DFT results

formula & case & functional & Rh–H distance (bond broken in the reaction) [Å] & Mayer bond order of the Rh–H bond broken in the reaction & C–H separation for the bond created by the reaction [Å] & Mayer bond order of the new C–H bond made by the reaction \\
\hline
post-reaction complex of the abstraction RhH(PF$_{3}$)$_{4}$ + CH$_{3}$ → Rh(PF$_{3}$)$_{4}$ + CH$_{4}$ in the gas phase & S = 1/2 & ωB97X-D3(BJ) & 3.48 & 0.00 & 1.10 & 0.98 \\